| crystal | system | functional | remark | result |
|---|---|---|---|---|
| fluorinated monoclinic HfO2(-111) surface with 18.3 F atoms per nm² | one impact of a neutral 75 eV Ar atom, incident along the normal, aimed at a point 0.1 Å from the middle of the widest gap between the top atoms, on a line that passes 1.73 Å from F 1.0 Å above the top and 1.85 Å from F 0.3 Å above the top, slab at 0 K | r²SCAN molecular dynamics | not checked against measurements; one trajectory, not a mean | Ar kinetic energy after reflection 18.15 eV; E_f/Ei of the scattered Ar 24.2 %; polar emission angle of reflected argon, measured from the target normal 25 °; scattering angle θ of reflected argon (from the direction of incidence) 155 °; energy along the normal that the F ejected from the front lacks to escape 0.26 eV; lateral kinetic energy of the F ejected from the front (as it comes clear) 0.51 eV |
| HCl-dosed β-Si3N4(0001) (5.3 nm⁻² HCl on 6.0 nm⁻² NH2 and 6.0 nm⁻² NH) | one impact of a neutral 25 eV Ar atom, incident along the normal, on a line that passes 1.56 Å from Cl 2.5 Å above the top and 0.60 Å from H 0.7 Å above the top, slab at 0 K | r²SCAN molecular dynamics | not checked against measurements; one trajectory, not a mean | Ar kinetic energy after reflection 1.29 eV; E_f/Ei of the scattered Ar 5.2 %; polar emission angle of reflected argon, measured from the target normal 27 °; scattering angle θ of reflected argon (from the direction of incidence) 153 ° |
| Si(100)-(2×1), with one H on each dimer atom, after 3.4 exchanges per nm² of H for F | one impact of a neutral 25 eV Ar atom, incident along the normal, on a line that passes 1.44 Å from F 1.5 Å above the top and 1.75 Å from Si at the top, slab at 0 K | r²SCAN molecular dynamics | not checked against measurements; one trajectory, not a mean | Ar kinetic energy after reflection 4.40 eV; E_f/Ei of the scattered Ar 17.6 %; polar emission angle of reflected argon, measured from the target normal 14 °; scattering angle θ of reflected argon (from the direction of incidence) 166 ° |
| pristine Ge(100) in the p(2×2) asymmetric-dimer structure | one impact of a neutral 50 eV Ar atom, θ = 0°, impact point 0.1 Å from the centre of the largest gap among the topmost atoms, trajectory 1.88 Å from Ge 1.6 Å beneath the top and 0.26 Å from Ge 3.0 Å beneath the top, T = 0 K | r²SCAN molecular dynamics | not checked against measurements; one trajectory, not a mean | Ar kinetic energy after reflection 5.42 eV; E_f/Ei of the scattered Ar 10.8 %; polar emission angle of reflected argon, measured from the target normal 34 °; scattering angle θ of reflected argon (from the direction of incidence) 146 ° |
| α-cristobalite SiO2(101) with 4.9 single silanols per nm², after adding 2.5 HF per nm² | one impact of a neutral 25 eV Ar atom, incident along the normal, on a line that passes 1.30 Å from O 1.1 Å below the top and 0.26 Å from Si 2.1 Å below the top, slab at 0 K | r²SCAN molecular dynamics | not checked against measurements; one trajectory, not a mean | Ar kinetic energy after reflection 2.13 eV; E_f/Ei of the scattered Ar 8.5 %; polar emission angle of reflected argon, measured from the target normal 29 °; scattering angle θ of reflected argon (from the direction of incidence) 151 ° |